Calculated properties

## SiH4 adsorbed on Ru(10-15) precovered with 1.8 acac per nm², 1.69 nm² cell, acac: acetylacetonate
r2SCAN+rVV10//rev-vdW-DF2 results
remark: the same calculation in rev-vdW-DF2 missed its lab check on clean surfaces; an adsorbed state may be short-lived; it may split as it lands
adsorption energy E_ads (negative = bound): -3.66 eV